Computed values

crystal, system, functional, remark, result
InGaZnO4 in a low-density amorphous state at 5.24 g/cm³, "In atom (bonded to 6 O; 3.52 Å from the defect) at an O vacancy (charge 0; the missing O was bonded to 1 In, 1 Ga and 1 Zn; nearest metals Ga at 1.4 Å, Zn at 1.8 Å, In at 2.2 Å, Zn at 3.0 Å and In at 3.5 Å)", LAK on r2SCAN geometries, "such values missed their lab check, which had only other elements; a learned potential made the glass; the sign means little, as η is near 1", quadrupole coupling C_Q of ¹¹⁵In 184 MHz
amorphous In-Ga oxide (In:Ga = 1:5), "In atom (bonded to 6 O at 2.07 to 2.39 Å), defect-free, quenched sample 2", r2SCAN with semicore states, "such values missed their lab check, which had only other elements; a learned potential made the glass", quadrupole coupling C_Q of ¹¹⁵In 259 MHz
amorphous InGaZnO_x (In/Ga/Zn molar ratio 2/1/1), "In atom (bonded to 5 O; 3.14 Å from the defect) at an O vacancy holding one H (charge -1; as H on metal; the missing O was bonded to 1 In, 1 Ga and 1 Zn; nearest metals In at 2.2 Å, In at 2.6 Å, Ga at 3.3 Å, Zn at 3.6 Å and Ga at 3.8 Å)", LAK on r2SCAN geometries, "such values missed their lab check, which had only other elements; a learned potential made the glass; it may ionize in a larger cell; metals trap two of the electrons, and in HSE06 such forms are almost never as stable as charge +1; includes a lasting rearrangement of the glass", quadrupole coupling C_Q of ¹¹⁵In 302 MHz
amorphous InGaZnO_x (In/Ga/Zn molar ratio 2/2/1), "In atom (bonded to 6 O; 2.87 Å from the defect) at interstitial H (charge +1; as a hydroxyl; nearest metals Ga at 2.4 Å, Zn at 2.6 Å, In at 2.7 Å, Ga at 2.8 Å and In at 2.9 Å)", r2SCAN, "such values missed their lab check, which had only other elements; a learned potential made the glass", quadrupole coupling C_Q of ¹¹⁵In -154 MHz; field-gradient asymmetry η 0.37
amorphous InGaZnO_x (In/Ga/Zn molar ratio 4/2/3), "In atom (bonded to 6 O at 2.08 to 2.58 Å), undefected host, quenched structure no. 3", HSE06 on r2SCAN geometries, "such values missed their lab check, which had only other elements; a learned potential made the glass", quadrupole coupling C_Q of ¹¹⁵In -126 MHz
amorphous In-Ga oxide (In:Ga = 1:1), "In atom (bonded to 5 O; 3.44 Å from the defect) at an O vacancy holding one H (charge +1; as H on metal; the missing O was bonded to 3 In; nearest metals In at 2.0 Å, In at 2.2 Å, In at 2.5 Å, Ga at 3.4 Å and In at 3.4 Å)", HSE06 on r2SCAN geometries, "such values missed their lab check, which had only other elements; a learned potential made the glass", quadrupole coupling C_Q of ¹¹⁵In 397 MHz
amorphous InGaZnO_x (In/Ga/Zn molar ratio 10/1/1), "In atom (bonded to 6 O; 2.65 Å from the defect) at an O vacancy holding two H (charge +2; as one H on metal and a hydroxyl; the missing O was bonded to 4 In; nearest metals In at 2.1 Å, In at 2.2 Å, In at 2.3 Å, In at 2.3 Å and In at 3.4 Å)", LAK on r2SCAN geometries, "such values missed their lab check, which had only other elements; a learned potential made the glass", quadrupole coupling C_Q of ¹¹⁵In 194 MHz
amorphous ternary oxide containing indium and gallium in a mole ratio of 3 to 1, "In atom (bonded to 6 O at 2.15 to 2.31 Å), undefected host, quenched structure no. 4", r2SCAN with semicore states, "such values missed their lab check, which had only other elements; a learned potential made the glass", quadrupole coupling C_Q of ¹¹⁵In 157 MHz
amorphous InGaZnO_x (In/Ga/Zn molar ratio 3/1/2), "In atom (bonded to 5 O; 3.12 Å from the defect) at interstitial H (charge +1; as a hydroxyl; nearest metals In at 2.6 Å, In at 2.6 Å, In at 2.7 Å, In at 3.1 Å and In at 3.3 Å)", r2SCAN, "such values missed their lab check, which had only other elements; a learned potential made the glass", quadrupole coupling C_Q of ¹¹⁵In -365 MHz; field-gradient asymmetry η 0.40
amorphous InGaZnO_x (In/Ga/Zn molar ratio 2/3/1), "In atom (bonded to 6 O; 2.95 Å from the defect) at interstitial H (charge -1; as a hydroxyl; nearest metals Ga at 2.5 Å, Ga at 2.7 Å, In at 2.8 Å, In at 3.0 Å and Ga at 3.2 Å)", LAK on r2SCAN geometries, "such values missed their lab check, which had only other elements; a learned potential made the glass; it may ionize in a larger cell; metals trap two of the electrons, and in HSE06 such forms are almost never as stable as charge +1; the sign means little, as η is near 1", quadrupole coupling C_Q of ¹¹⁵In -214 MHz
amorphous In-Ga-Zn oxide (In:Ga:Zn = 5:1:3), "In atom (bonded to 5 O; to 6 O without the defect; 2.62 Å from the defect) at an O vacancy (charge 0; the missing O was bonded to 2 In and 2 Zn; nearest metals In at 1.4 Å, Zn at 1.8 Å, Zn at 2.6 Å, In at 2.6 Å and Zn at 3.1 Å)", r2SCAN, "such values missed their lab check, which had only other elements; a learned potential made the glass", quadrupole coupling C_Q of ¹¹⁵In 174 MHz; field-gradient asymmetry η 0.14
amorphous InGaZnO_x (In/Ga/Zn molar ratio 5/1/6), "In atom (bonded to 5 O; 2.96 Å from the defect) at an O vacancy (charge 0; the missing O was bonded to 3 In; nearest metals In at 1.3 Å, In at 2.2 Å, In at 3.0 Å, Zn at 3.3 Å and In at 3.3 Å)", r2SCAN, "such values missed their lab check, which had only other elements; a learned potential made the glass; includes a lasting rearrangement of the glass", quadrupole coupling C_Q of ¹¹⁵In 215 MHz; field-gradient asymmetry η 0.24
amorphous InGaZnO_x (In/Ga/Zn molar ratio 4/1/1), "In atom (bonded to 5 O; to 6 O without the defect; 2.43 Å from the defect) at an O vacancy holding one H (charge +1; as H on metal; the missing O was bonded to 3 In and 1 Zn; nearest metals In at 2.0 Å, In at 2.2 Å, Zn at 2.3 Å, In at 2.4 Å and Zn at 3.2 Å)", LAK on r2SCAN geometries, "such values missed their lab check, which had only other elements; a learned potential made the glass; the sign means little, as η is near 1", quadrupole coupling C_Q of ¹¹⁵In -85 MHz
amorphous In2O3, "In atom (bonded to 5 O at 2.06 to 2.25 Å), defect-free, quenched sample 4", r2SCAN, "such values missed their lab check, which had only other elements; a learned potential made the glass", quadrupole coupling C_Q of ¹¹⁵In 265 MHz; field-gradient asymmetry η 0.25
amorphous InGaZnO_x (In/Ga/Zn molar ratio 1/1/2), "In atom (bonded to 5 O; 3.02 Å from the defect) at interstitial H (charge -1; as a hydroxyl; nearest metals Ga at 2.5 Å, In at 2.7 Å, Ga at 2.8 Å, In at 3.0 Å and Zn at 3.1 Å)", r2SCAN, "such values missed their lab check, which had only other elements; a learned potential made the glass; the structure isn't a minimum in HSE06; metals trap two of the electrons, and in HSE06 such forms are almost never as stable as charge +1; includes a lasting rearrangement of the glass", quadrupole coupling C_Q of ¹¹⁵In 181 MHz; field-gradient asymmetry η 0.60
amorphous InGaZnO_x (In/Ga/Zn molar ratio 1/1/4), "In atom (with a share of the trapped electrons; neighbours O at 2.05, 2.06 and 2.08 Å; nearest metal In at 2.66 Å; 2.49 Å from the defect) at interstitial H (charge -1; as a hydroxyl; nearest metals Zn at 2.2 Å, Zn at 2.3 Å, In at 2.5 Å, Zn at 2.7 Å and Zn at 2.9 Å)", r2SCAN, "such values missed their lab check, which had only other elements; a learned potential made the glass; metals trap two of the electrons, and in HSE06 such forms are almost never as stable as charge +1; includes a lasting rearrangement of the glass", quadrupole coupling C_Q of ¹¹⁵In -195 MHz; field-gradient asymmetry η 0.35
amorphous ternary oxide containing indium and zinc in a mole ratio of 1 to 2, "In atom (bonded to 6 O; 2.78 Å from the defect) at interstitial H (charge -1; as a hydroxyl; nearest metals Zn at 2.4 Å, In at 2.4 Å, In at 2.8 Å, Zn at 3.0 Å and In at 3.0 Å)", r2SCAN, "such values missed their lab check, which had only other elements; a learned potential made the glass; it may ionize in a larger cell; metals trap two of the electrons, and in HSE06 such forms are almost never as stable as charge +1", quadrupole coupling C_Q of ¹¹⁵In -147 MHz; field-gradient asymmetry η 0.47
amorphous InGaZnO_x (In/Ga/Zn molar ratio 2/1/2), "In atom (neighbours O at 2.03, 2.14, 2.15 and 2.63 Å; H at 1.75 Å; nearest metal In at 2.99 Å; 1.75 Å from the defect) at an O vacancy holding one H (charge +1; as H on metal; the missing O was bonded to 2 In and 2 Zn; nearest metals In at 2.1 Å, In at 2.3 Å, Zn at 2.5 Å, Zn at 3.1 Å and In at 3.7 Å)", HSE06 on r2SCAN geometries, "such values missed their lab check, which had only other elements; a learned potential made the glass", quadrupole coupling C_Q of ¹¹⁵In -451 MHz; field-gradient asymmetry η 0.17
amorphous InGaZnO_x (In/Ga/Zn molar ratio 1/2/1), "In atom (bonded to 6 O; 3.46 Å from the defect) at an O vacancy holding one H (charge +1; as H on metal; the missing O was bonded to 1 Ga and 3 Zn; nearest metals Zn at 1.7 Å, Zn at 1.9 Å, Zn at 2.1 Å, Ga at 2.7 Å and In at 3.5 Å)", LAK on r2SCAN geometries, "such values missed their lab check, which had only other elements; a learned potential made the glass", quadrupole coupling C_Q of ¹¹⁵In 124 MHz
amorphous ternary oxide containing indium and gallium in a mole ratio of 1 to 2, "In atom (bonded to 5 O; 2.94 Å from the defect) at interstitial H (charge +1; as a hydroxyl; nearest metals Ga at 2.5 Å, Ga at 2.6 Å, In at 2.7 Å, Ga at 2.7 Å and In at 2.9 Å)", HSE06 on r2SCAN geometries, "such values missed their lab check, which had only other elements; a learned potential made the glass; includes a lasting rearrangement of the glass", quadrupole coupling C_Q of ¹¹⁵In -162 MHz
amorphous InGaZnO_x (In/Ga/Zn molar ratio 3/2/1), "In atom (bonded to 5 O; 2.62 Å from the defect) at an O vacancy (charge 0; the missing O was bonded to 3 In and 1 Ga; nearest metals In at 1.4 Å, Ga at 2.1 Å, In at 2.3 Å, In at 2.6 Å and Zn at 3.3 Å)", LAK on r2SCAN geometries, "such values missed their lab check, which had only other elements; a learned potential made the glass; it may ionize in a larger cell", quadrupole coupling C_Q of ¹¹⁵In 197 MHz
amorphous In-Zn oxide (In:Zn = 1:1), "In atom (bonded to 5 O; 3.10 Å from the defect) at interstitial H (charge +1; as a hydroxyl; nearest metals Zn at 2.5 Å, Zn at 2.5 Å, In at 2.8 Å, In at 2.9 Å and In at 3.1 Å)", r2SCAN, "such values missed their lab check, which had only other elements; a learned potential made the glass", quadrupole coupling C_Q of ¹¹⁵In 241 MHz; field-gradient asymmetry η 0.36
amorphous In-Ga-Zn oxide (In:Ga:Zn = 2:1:3), "In atom (bonded to 5 O; to 6 O without the defect; 3.70 Å from the defect) at interstitial H (charge +1; as a hydroxyl; nearest metals Zn at 2.3 Å, Zn at 2.4 Å, Ga at 2.5 Å, In at 2.9 Å and In at 2.9 Å)", HSE06 on r2SCAN geometries, "such values missed their lab check, which had only other elements; a learned potential made the glass", quadrupole coupling C_Q of ¹¹⁵In 245 MHz
amorphous In-Zn oxide (In:Zn = 5:1), "In atom (bonded to 6 O at 2.07 to 2.34 Å), defect-free, quenched sample 1", LAK on r2SCAN geometries, "such values missed their lab check, which had only other elements; a learned potential made the glass", quadrupole coupling C_Q of ¹¹⁵In 233 MHz